DFT results

According to HSE06 on r²SCAN geometries, an O atom (bonded to 1 In, 1 Ga and 1 Zn at 1.85 to 2.07 Å) in amorphous InGaZnO4 (defect-free, quenched sample 4) (remark: such values missed their lab check; a learned potential made the glass) has a ¹⁷O NMR quadrupolar coupling parameter C_Q of -4.16 MHz.